DFT results

HISS run on O-deficient site (V_O) with added F close to the a-HfO2/a-InGa3Zn2O8 interface, 0.7 Å into the amorphous InGa3Zn2O8 from interface 1 (remark: one site in one model; shallow levels aren't counted) finished: stable defect charge from VBM to CBM of amorphous InGa3Zn2O8 = 1 e
DFT (r2SCAN) run on near-interface oxygen vacancy in a-Al2O3/a-InGa3Zn2O8, 2.0 Å into the amorphous Al2O3 from interface 1 (remark: one site in one model; shallow levels aren't counted; includes a wider rearrangement of the stack; a lower structure may be missing) finished: stable defect charge from VBM to CBM of amorphous InGa3Zn2O8 = 2 e